Calculated properties

Within DFT (r2SCAN), the recoil ejection of TiF from the surface of F-modified TiN(100) (N → 3 F, 1.4 per nm²), initially bare (outward normal kick, whole TiF moiety, anchored by 4 Ti-N and 1 Ti-F bonds, Ti 1.79 Å below the highest atom, 0.71 nm² cell, 0 K) is found to have a mean titanium-nitrogen bond length to the surface before the kick of 2.11 Å, a Ti–F internuclear separation for the bond holding it to the surface before the recoil is applied of 2.30 Å, a Ti–F distance inside the group before the recoil kick of 1.83 Å, a Σq_Bader of the group before the kick of 1.27 e, a Bader charge on the kicked Ti atom before the kick of 1.96 e and an average QTAIM charge of the F atoms directly bonded to it before the impulse of -0.86 e.